DFT results

When polar Pca2₁ HfO2 containing Ni on 3.12% of cation sites together with compensating O-site vacancies on 1.56% of O sites (fully relaxed, one Hf31NiO63 SQS, lowest unconstrained polarization switching pathway found for 32 f.u.) is calculated with DFT (LDA) (remark: not checked against measurements), the switching barrier is 57.0 meV per formula unit.
When polar orthorhombic (Pca21) ZrO2 with Ta on 3.12% of the cation sites and N on 1.56% of the anion sites (stress-free, one quasi-random Zr31TaO63N cell, uniform polarization reversal with oxygen crossing the cation planes, through Pbcm) is calculated with HSE06 on r2SCAN+rVV10 geometries (remark: not checked against measurements), the switching barrier is 161.4 meV per formula unit.
When wurtzite AlN with In on 33.3% of the cation sites ((0001) film at -2% biaxial strain, one quasi-random Al32In16N48 cell, uniform polarization reversal through the layered hexagonal structure) is calculated with r2SCAN+rVV10 (remark: not checked against measurements), the switching barrier is 654.6 meV per formula unit, the energy of the reversed state relative to the start, with the dopants left in place is -0.2 meV per formula unit and the spontaneous polarization (half the charge switched along c) is 135.1 μC/cm².
When Gd,Ta-codoped polar orthorhombic Hf0.5Zr0.5O2 (Pca2₁) with 3.12% Gd and 3.12% Ta on the cation sites (0 GPa, one Hf15Zr15GdTaO64 quasirandom supercell, spatially uniform +P to −P switching, tetragonal pathway) is calculated with DFT (LDA) (remark: not checked against measurements), the switching barrier is 51.8 meV per formula unit, the energy of the reversed state relative to the start, with the dopants left in place is -1.6 meV per formula unit and the spontaneous polarization (half the charge switched along c) is 56.3 μC/cm².
When wurtzite Al0.67Sc0.33N alloyed with B at 8.33% of the cation sites ((0001) film, in-plane biaxial strain -3%, a single quasi-random Al28Sc16B4N48 configuration, best (lowest) unconstrained path found for reversing P in 48 f.u.) is calculated with r2SCAN+rVV10 (remark: not checked against measurements), the switching barrier is 39.4 meV per formula unit.
We ran DFT (LDA) on polar Pca2₁ HfO2 containing Mg on 3.12% of cation sites together with compensating O-site vacancies on 1.56% of O sites ((001) layer under equibiaxial strain of -3%, one Hf31MgO63 special quasi-random cell, domain-wall-free switching with interchange of spacer and polar sublayers) (remark: not checked against measurements) and found that its switching barrier is 78.4 meV per formula unit, its energy of the reversed state relative to the start, with the dopants left in place is 30.2 meV per formula unit and its spontaneous polarization (half the charge switched along c) is 60.9 μC/cm².
When wurtzite Al0.67Sc0.33N alloyed with Y at 8.33% of the cation sites (uniform switching path through layered-hexagonal, (0001) film, ε_biax = +1%, one quasirandom Al28Sc16Y4N48 cell) is calculated with HSE06 on r2SCAN+rVV10 geometries (remark: not checked against measurements), the switching barrier is 164.2 meV per formula unit.
We ran DFT-r2SCAN on polar Pca2₁ ZrO2 containing Zn on 3.12% of cation sites together with compensating O-site vacancies on 1.56% of O sites (fully relaxed, one Zr31ZnO63 SQS, lowest unconstrained polarization switching pathway found for 32 f.u.) (remark: not checked against measurements) and found that its switching barrier is 24.9 meV per formula unit.
We ran DFT-PBEsol on wurtzite Al0.67Sc0.33N alloyed with Y at 12.5% of the cation sites (fully relaxed, one Al26Sc16Y6N48 SQS, uniform switching through the layered hexagonal (P6_3/mmc) structure) (remark: not checked against measurements) and found that its switching barrier is 59.9 meV per formula unit and its energy of the reversed state relative to the start, with the dopants left in place is 7.3 meV per formula unit.
We ran DFT-r2SCAN on polar Pca2₁ Hf0.5Zr0.5O2 containing Y on 6.25% of cation sites together with compensating O-site vacancies on 1.56% of O sites ((111) film, +3% biaxial strain, Hf15Zr15Y2O63 SQS cell, homogeneous polarization switching via the tetragonal phase) (remark: not checked against measurements; the tetragonal structure is distorted) and found that its switching barrier is 11.9 meV per formula unit, its energy of the reversed state relative to the start, with the dopants left in place is 7.3 meV per formula unit and its spontaneous polarization (half the charge switched along c) is 33.9 μC/cm².
When wurtzite Al0.67Sc0.33N alloyed with Ga at 33.3% of the cation sites (fully relaxed, one Sc16Al16Ga16N48 SQS, lowest unconstrained polarization switching pathway found for 48 f.u.) is calculated with HSE06 on r2SCAN+rVV10 geometries (remark: not checked against measurements), the switching barrier is 69.1 meV per formula unit.
When polar orthorhombic (space group No. 29) Hf0.5Zr0.5O2 co-substituted with La (6.25% of cation sites) and Ti (3.12% of cation sites) plus compensating O-site vacancies (1.56% of O sites) (fully relaxed, one Zr15Hf14La2TiO63 SQS, lowest unconstrained polarization switching pathway found for 32 f.u.) is calculated with r2SCAN+rVV10 (remark: not checked against measurements), the switching barrier is 22.7 meV per formula unit.
We ran r2SCAN+rVV10 on polar Pca2₁ Hf0.5Zr0.5O2 containing Al on 6.25% of cation sites together with compensating O-site vacancies on 1.56% of O sites ((111) film, +1% biaxial strain, Hf15Zr15Al2O63 SQS cell, homogeneous polarization switching via the tetragonal phase) (remark: not checked against measurements; the tetragonal structure is distorted) and found that its switching barrier is 47.6 meV per formula unit, its energy of the reversed state relative to the start, with the dopants left in place is 38.6 meV per formula unit, its spontaneous polarization (half the charge switched along c) is 40.8 μC/cm² and its spontaneous polarization (normal to the film) is 23.5 μC/cm².
When polar orthorhombic (Pca21) Hf0.5Zr0.5O2 with C on 6.25% of the cation sites (0 GPa, one Hf15Zr15C2O64 quasirandom supercell, spatially uniform +P to −P switching, tetragonal pathway) is calculated with DFT-r2SCAN (remark: not checked against measurements; the tetragonal structure is distorted), the switching barrier is 120.6 meV per formula unit, the energy of the reversed state relative to the start, with the dopants left in place is -3.0 meV per formula unit and the spontaneous polarization (half the charge switched along c) is 48.8 μC/cm².
When O-deficient orthorhombic Pca2_1 Hf0.75Zr0.25O2 with uncompensated vacancies on 4.69% of the O sites (fully relaxed, one Hf24Zr8O61 SQS, lowest unconstrained polarization switching pathway found for 32 f.u.) is calculated with HSE06 on r2SCAN+rVV10 geometries (remark: not checked against measurements; the saddle is unconfirmed; a path that begins at a vacancy wasn't tried), the switching barrier is 71.7 meV per formula unit.
We ran DFT (LDA) on polar Pca2₁ ZrO2 containing Sr on 3.12% of cation sites together with compensating O-site vacancies on 1.56% of O sites (Zr31SrO63 SQS (one configuration), (111) film strained biaxially by +2%, collective polarization reversal, anions crossing the cation planes, Pbcm-mediated) (remark: not checked against measurements) and found that its switching barrier is 141.8 meV per formula unit, its energy of the reversed state relative to the start, with the dopants left in place is -0.2 meV per formula unit and its spontaneous polarization (half the charge switched along c) is 68.2 μC/cm².